Computed values

[harmonic transition-state theory on RPBE//rev-vdW-DF2] CH3N(CH3)CH2C(CH3)O* + O* → CH3N(CH3)CH2C(CH2)O* + OH* step on the (111) surface of Cu: log10 of the backward rate constant in s⁻¹ (300 °C, per site at unit coverages) = 11.2
[harmonic transition-state theory on r²SCAN+rVV10//rev-vdW-DF2] reaction Ti(CH3CH(CH3)O)(CH3C(CH3)O)* → Ti(CH3CH(CH3)O)* + CH3C(CH3)O* on Al-terminated Al3Ti(110) (remark: the same calculation in rev-vdW-DF2 missed its lab check on barriers; the saddle has no imaginary mode on a rigid slab): log10 of the backward rate constant in s⁻¹ (300 °C, per site at unit coverages) = 9.2
[harmonic transition-state theory on optB88-vdW//rev-vdW-DF2] dissociation of adsorbed Ni(CH3N(CH2)CH2CH2N(CH3)CH3) into adsorbed Ni and adsorbed CH3N(CH2)CH2CH2N(CH3)CH3 on Ni/Si-terminated NiSi(111) (remark: the same calculation in rev-vdW-DF2 missed its lab check on barriers; the surface itself rearranges; a lower minimum than the products' lies just after the saddle): log10 of the backward rate constant in s⁻¹ (300 °C, per site at unit coverages) = 10.0
[harmonic transition-state theory on rev-vdW-DF2] the reaction Ru(CH3C(CH2)CH3)Cl3* → RuCl3* + CH3C(CH2)CH3* on Al-terminated RuAl(100) (remark: this method missed its lab check on barriers; a bond is so stretched that an adsorbate may be little more than its pieces; only an estimate, as no saddle converged): log10 of the backward rate constant in s⁻¹ (300 °C, per site at unit coverages) = 9.7
[harmonic transition-state theory on r²SCAN+rVV10//rev-vdW-DF2] the reaction Mo((CH3)3CNH2)(NH)* → Mo(NH)* + (CH3)3CNH2* on Mo/N-terminated β-Mo2N(001) (remark: the same calculation in rev-vdW-DF2 missed its lab check on barriers; the program warned about an electronic state; no saddle, and the path may rise further): log10 of the backward rate constant in s⁻¹ (300 °C, per site at unit coverages) = 10.6
[harmonic transition-state theory on optB88-vdW//rev-vdW-DF2] reaction Mo((CH3)3CN)(N(CH3)2)* → Mo(N(CH3)2)* + (CH3)3CN* on Si-terminated Mo5Si3(110) (remark: the same calculation in rev-vdW-DF2 missed its lab check on barriers; no saddle was found on the path): log10 of the backward rate constant in s⁻¹ (300 °C, per site at unit coverages) = 9.7
[harmonic transition-state theory on optB88-vdW//rev-vdW-DF2] the reaction H2* → 2 H* on Rh(111) (remark: the same calculation in rev-vdW-DF2 missed its lab check on barriers; it probably has a faster way to split): log10 of the backward rate constant in s⁻¹ (300 °C, per site at unit coverages) = 9.3, log10 of the reaction probability per collision from the gas (300 °C) = 0.0
[harmonic transition-state theory on RPBE//rev-vdW-DF2] the reaction TiCl4* + H* → TiCl3* + HCl* on Si-terminated C49-TiSi2(021) (axes a < c < b) (remark: the surface itself rearranges; the path may rise further; only an estimate, as no saddle converged): log10 of the backward rate constant in s⁻¹ (300 °C, per site at unit coverages) = 13.1